formula & symmetry & functional & remark & CoSi₂–CoGe₂ mixing energy (Fm3̄m endmembers as reference) [meV per atom] \\
\hline
ordered CoSi₁.₅Ge₀.₅ & Pn3̄m & LAK & doubtful: it includes the strain energy of another functional's geometry & 39.27 \\